Computed values

| formula | space group | method | largest atomic moment [μB] | magnetisation [T] | size of the spin polarisation at Fermi level [%] | lead of parallel spins over the best other order [meV per magnetic atom] |
|---|---|---|---|---|---|---|
| tetragonal CeRh₂B₂C | I4/mmm | r²SCAN | 0.55 | 0.00 | 0.0 | -11 |